DFT results

Compound	Symmetry	Case	Theory	Remark	Result
hexagonal La2O3	P-3m1	Y on La's site next to interstitial H, charge +1, C1 symmetry, atom: the defect's H, with 1 O, 1 Y and 2 La as neighbours	r2SCAN	-	on-site force constant (stiffest axis, with all other atoms held) 39.8 eV/Å²; on-site force constant (middle axis, with all other atoms held) 4.78 eV/Å²; on-site force constant (softest axis, with all other atoms held) 1.52 eV/Å²; harmonic zero-point energy with H less that with D 89 meV
luzonite-type Ga0.75Al0.25As	-	Au(i) defect, an ordered alloy	r2SCAN with HSE06 band edges	a lower state may be missing	highest stable charge 1 e; lowest stable charge -1 e
Hf(NMe2)4 adsorbed on fluorinated anatase TiO2(101), with 5.2 terminal F and 5.2 bridging F per nm²	-	coverage 0.86 per nm², intact	r2SCAN+rVV10	not checked against measurements; the gap nearly closes, so it's sensitive to the cell and method; at best metastable, as a reacted form is lower in r2SCAN+rVV10	adsorption energy (negative if bound) -1.95 eV
the reaction AlH3(N(CH3)3)* → AlH2(N(CH3)3)* + H* on Al-terminated Al3Ti(110) precovered with 6.4 I per nm²	-	1.4 nm² cell	harmonic transition-state theory on r2SCAN+rVV10//rev-vdW-DF2	the same calculation in rev-vdW-DF2 missed its lab check on clean surfaces' barriers; the layer has a lower arrangement that the search missed; any barrier to entering the layer is left out; may be too fast, as any rise to the separated fragments isn't counted	log10 of the reaction probability per collision from the gas (300 °C, if the layer doesn't block it) 0.0